[transition-state theory on HSE06-D3(BJ)//r2SCAN+rVV10] aminated m-HfO2(001) with 3.8 bridging NH2/nm² and 3.8 bridging OH/nm², reaction O-H* + HfCl4 → O-HfCl3* + HCl at a full inhibitor layer of aniline (bound by aniline + NH2* → C6H6N* + NH3; 3.8 per nm²), less one molecule per cell,, 1.06 nm² cell, gas at 10 Pa (remark: not checked against measurements; from a constrained structure, not a true saddle; the products lie above the transition state; the slab has a lower form; with estimated vibrations): log10 of the net rate per site in s⁻¹ at 150 °C, ignoring competing reactions = -0.2, log10 of the net rate per site in s⁻¹ at 250 °C, ignoring competing reactions = 2.5, log10 of the net rate per site in s⁻¹ at 350 °C, ignoring competing reactions = 3.9